Simulation summary

According to r2SCAN+rVV10, Mg+Hf co-substituted rocksalt Al$_{0.67}$Sc$_{0.33}$N (cation-site fractions: 8.33% Mg, 8.33% Hf) (stress-free, one quasi-random Al24Sc16Hf4Mg4N48 cell) has a volume per cation of 19.66 Å^3.
At the optB88-vdW//r2SCAN+rVV10 level, the reaction Ru(chd)(CO)3 → Ru(chd)(CO)2* + CO* (Ru(chd)(CO)3 = tricarbonyl(1,3-cyclohexadiene)ruthenium) at a full inhibitor layer of acetylacetone (enol) (bound by Hacac → C5H7O2* + ½ H2; 2.5 per nm²) on clean Ru(0001) surface (1.57 nm² cell) (remark: not checked against measurements; the inhibitors move aside, over an unknown barrier) shows a ΔE$_{rxn}$ (separated reactants → adsorbed products) of -1.64 eV.
At the HSE06 on r2SCAN geometries level, a Zn atom (bonded to 4 O; 3.73 Å from the defect) at an O vacancy holding one H (charge -1; as H on metal; the missing O was bonded to 1 In, 1 Ga and 2 Zn; nearest metals Ga at 1.2 Å, Ga at 1.7 Å, Ga at 2.8 Å, Zn at 3.0 Å and In at 3.3 Å) in non-crystalline InGaZnO$_{4}$ formed by cooling at 3 kelvin per picosecond (remark: such values missed their lab check; a learned potential made the glass; it may ionize in a larger cell; metals trap two of the electrons, and in HSE06 such forms are almost never as stable as charge +1) shows a nuclear quadrupole coupling constant C_Q of ⁶⁷Zn of -22.7 MHz.
According to LAK on r2SCAN geometries, a Ga atom (bonded to 4 O; 2.88 Å from the defect) at interstitial H (charge +1; as a hydroxyl; nearest metals Zn at 2.4 Å, In at 2.5 Å, Ga at 2.6 Å, Ga at 2.9 Å and In at 2.9 Å) in a-In–Ga–Zn–O with cation ratio In:Ga:Zn = 3:1:2 (remark: such values missed their lab check; a learned potential made the glass; includes a lasting rearrangement of the glass) has a C_Q(⁷¹Ga) of -13.7 MHz.
According to r2SCAN-D4//PBE0-D3(BJ), the gas-phase reaction AuF → Au + F (remark: not checked against measurements) has a bond-breaking enthalpy at 298 K of 307.7 kJ/mol.
According to ωB97M-V//r2SCAN+rVV10, the reaction SiH2(g) + CH3* → CH2(SiH3)* (insertion in a surface bond) at a surface Si atom at a step's edge on otherwise hydrogen-covered (000$\bar{1}$) face of 4H-SiC with bilayer steps (a neighbouring Si bears H, 2.62 nm² cell) (remark: not checked against measurements; a structure isn't fully relaxed) has an apparent barrier referenced to separated reactants of 0.78 eV.
According to r2SCAN+rVV10, the reaction O-H* + SiMe2(C2H4CF3)(NMe2) → O-SiMe2(C2H4CF3)* + HNMe2 (SiMe2(C2H4CF3)(NMe2) = (dimethylamino)dimethyl(3,3,3-trifluoropropyl)silane) on amorphous Al$_{2}$O$_{3}$ surface bearing 7.2 OH groups per nm² (1.11 nm² cell) (remark: one patch of a glass that a learned potential made; the saddle covers only part of the step; the slab has a lower form) has a d$_{TS}$(H–N) of the bond formed in the reaction of 1.04 Å, a d$_{TS}$(Si–O) of the bond formed in the reaction of 2.35 Å, a d$_{TS}$(O–H) of the bond cleaved in the reaction of 2.30 Å, a d$_{TS}$(Si–N) of the bond cleaved in the reaction of 1.89 Å, a lower bound on ν$_{imag}$ of the transition state of 41 cm⁻¹ and a zero-point correction to the TS energy referenced to the separated reactants of 0.19 eV.
At the LDA level, anatase TiO2 with 2 Ga for Ti and 2 Cl for O in 8 formula units (lowest arrangement found, stress-free, space group P21, the ideal anatase cell's axes a ≤ b) (remark: the same calculation in r2SCAN+rVV10 missed its lab check; the anatase cell is probably only metastable) shows a soft phonon frequency for polarization along a of 297 cm⁻¹, a soft TO mode frequency for E ∥ b of 297 cm⁻¹, a soft-mode frequency along the c axis of 507 cm⁻¹, a soft-mode fraction of the ionic dielectric constant along a of 0.10, a soft-mode fraction of the ionic dielectric constant along b of 0.10 and a soft-mode fraction of the ionic dielectric constant along c of 0.23.
According to r2SCAN+rVV10, the etch step *AlF + HF(g) → *AlF-F + H (on 1 N) (HF splitting its H-F bond) on AlN(0001), with three F for every four top Al atoms (at a site with one N that starts bonded to Al at 1.91, Al at 1.91, Al at 1.91 and Al at 1.91 Å, 1.00 nm² cell) (remark: the polar slab has an unscreened field; the saddle covers only a later part of the step; charges from the smooth valence density) has an overall Bader (AIM) charge on the atoms of gas-phase origin at the TS geometry of -0.15 e.
At the r2SCAN + Boltzmann transport with a constant mean free path level, MgIr$_{3}$Si$_{7}$ (R$\bar{3}$c) (r2SCAN structure) (remark: not checked against measurements) shows a Δρ$_{⊥}$/ρ$_{0}$ (orbital, averaged over three axes, Bλ = 100 T·nm) of 1.7 %, a Δρ$_{⊥}$/ρ$_{0}$ (orbital, averaged over three axes, Bλ = 1000 T·nm) of 29 %, a relative resistivity change from orbital motion in a longitudinal magnetic field, averaged over three axes at Bℓ = 100 T nm of 0.86 % and a relative resistivity change from orbital motion in a longitudinal magnetic field, averaged over three axes at Bℓ = 1000 T nm of 13 %.
At the ωB97X-D3(BJ) level, the Zn(CH$_{3}$)$_{2}$···SiH$_{3}$N(CH$_{3}$)$_{2}$ reactant complex on the gas-phase ligand-exchange pathway to Zn(N(CH$_{3}$)$_{2}$)(CH$_{3}$) + SiH$_{3}$CH$_{3}$ (singlet) shows an entropy change from the isolated reactants at 298 K and 1 bar of -159.3 J/(mol K) and a sum of Hirshfeld charges on the atoms of the first reactant of -0.13 e.
According to DD-r2SCAN, a substitutional gold atom in alpha-Ge (net spin 1 μB at charge 0 and 0 μB at charge -1) (remark: the spin is unsure) has an offset ΔQ of the potential energy curve minima for charge states 0 and -1 of 1.86 amu^½ Å and a largest single-atom relaxation between charge states 0 and -1 of 0.07 Å.
According to r2SCAN, wurtzite GaN with 4.17% Gd on the cation sublattice (stress-free, one quasi-random Ga46Gd2N48 cell) (remark: not checked against measurements) has a low-frequency dielectric constant for E ⊥ c, clamped cell of 9.96 and an ε$_{33}$^S (static) of 11.08.
At the rev-vdW-DF2//r2SCAN+rVV10 level, the reaction O-H* + SiH4 → O-SiH3* + H2 on amorphous Si$_{2}$N$_{2}$O surface terminated with 1.7 NH$_{2}$, 3.4 OH and 3.4 NH groups per nm² (1.18 nm² cell) (remark: not checked against measurements; its edge-sharing tetrahedra may be unusually reactive; one patch of a glass that a learned potential made; the gaseous product is hardly bound there; the slab has a lower form) shows a ΔE$_{rxn}$ (separated reactants → adsorbed products) of -0.87 eV.
According to HSE06 ΔSCF on r2SCAN+rVV10 geometries, a C atom (in C9H21O6Ti; bonded to H, O and 2 C; one of 2 alike) of the adsorbed product of the step O-Ti(OiPr)3* + O3 → O-Ti(OiPr)2(OCMe2-OOOH)* (earlier: Ti(OiPr)4 binds at O-H and loses OiPr as iPrOH) on hydroxylated (001) surface of anatase TiO$_{2}$ with 4.7 terminal OH groups per nm² (coverage 0.78 per nm²) (remark: its lab check passed, but had no case like this; the real surface's full reconstruction is left out; the product may have lower forms) has a C 1s core ionization energy (relative to the vacuum level of the surface with no adsorbate, calibrated using one experimental peak) of 291.35 eV.
At the r2SCAN ΔSCF on HSE06 geometries level, an N atom (bonded to 1 Al at 1.86 Å and 3 Ga at 1.96 to 1.99 Å; 2.4 Å from the defect's centre; 4.1 Å into the Al0.25Ga0.75N from the interface at the N face (000-1) of GaN) at interstitial H (charge -1; 5.4 Å into the Al0.25Ga0.75N from the interface at the N face (000-1) of GaN) in a stack of pseudomorphic Al$_{0.25}$Ga$_{0.75}$N/GaN(0001) (remark: atoms' shifts narrowly missed their lab check; one small model of the interface; the alloy is an ordered stand-in) shows a N 1s BE shift vs. the same atom without the defect of -0.62 eV.
According to a collision-limit estimate on CCSD(T)//PBE0-D3(BJ), the gas-phase reaction GeMe3(dmp) → GeMe3 + dmp (dmp: 3-dimethylaminopropyl) (remark: not checked against measurements) has an upper bound on log10(k∞/s⁻¹) at 200 °C of -16.0, an upper bound on log10(k∞/s⁻¹) at 300 °C of -9.6 and an upper bound on log10(k∞/s⁻¹) at 400 °C of -5.1.
According to ωB97M-V//ωB97X-D3(BJ), the gas-phase dissociation AlCpMe2⁻ (rearranged) → AlCpMe + CH3⁻ (remark: not checked against measurements; the ion is at best metastable) has a fragmentation energy at 0 K of 3.18 eV.
At the transition-state theory on rev-vdW-DF2//r2SCAN+rVV10 level, the reaction O-H* + Hf(NMe2)4 → O-Hf(NMe2)3* + HNMe2 (Hf(NMe2)4 = tetrakis(dimethylamido)hafnium) at a full inhibitor layer of methanesulfonic acid (bound by MeSO3H + OH* → CH3SO3* + H2O; 4.2 per nm²) on amorphous HfO$_{2}$ surface bearing 6.7 OH groups per nm² (1.19 nm² cell, gas at 10 Pa) (remark: not checked against measurements; a surface atom is drawn up, over an unknown barrier; from a constrained structure, not a true saddle; one patch of a glass that a learned potential made; the top may be a constrained point on the way into the layer; with estimated vibrations) shows an Arrhenius activation energy of the surface reaction starting from the adsorbed state at 250 °C of 1.32 eV, a log10 of the rate constant from the adsorbed state in s⁻¹ at 250 °C of 0.4 and a log10 of the reactive sticking coefficient at 250 °C of -19.0.
According to optB88-vdW//rev-vdW-DF2, CH$_{3}$OH* dissociation into CH$_{3}$* and OH* on the Al/Co-terminated CoAl(110) surface (remark: the same calculation in rev-vdW-DF2 missed its lab check; the program warned about an electronic state) has an activation barrier relative to the adsorbed reactant of 1.16 eV and a saddle-point energy with respect to the gaseous reactant of 0.51 eV.
According to HSE06+rVV10 on r2SCAN+rVV10 geometries, K (single atom) / free-standing pristine 1L 1T-SnS$_{2}$ (remark: not checked against measurements; may not be converged) has a cross-layer diffusion barrier starting at the landing site of 5.17 eV.
According to r2SCAN+rVV10//rev-vdW-DF2, CH$_{2}$CH on the (111) surface of rhodium (remark: the same calculation in rev-vdW-DF2 missed its lab check; the slab's lower magnetic state isn't used) has a ΔE$_{f}$ [CH$_{4}$(g)/H$_{2}$(g) reference] of 1.58 eV.
According to transition-state theory on ωB97M(2)//PBE0-D3(BJ), the gas-phase reaction Zn(OtBu)2 + HF → ZnF(OtBu) + tBuOH (remark: not checked against measurements; the saddle lies below the separated products; the reactants first form a complex; the barrier from the reactants' complex may be much higher) has a log10 k$_{eff}$ (s⁻¹) per molecule at 100 Pa co-reactant pressure and 300 °C of 6.6 and a log10 k$_{eff}$ (s⁻¹) per molecule at 100 Pa co-reactant pressure and 400 °C of 6.0.
At the ωB97M-V//ωB97X-D3(BJ) level, the gas-phase dissociative ionization e⁻ + ZrCpBr → ZrBr + Cp⁺ + 2 e⁻ (remark: not checked against measurements; a ground state's spin is unsure) shows a thermodynamic energy threshold E$_{thr}$ at 0 K of 13.33 eV.